According to AM05, B2 rhodium aluminide (under 1.5 GPa) has a calculated band-gap energy of 0.00 eV.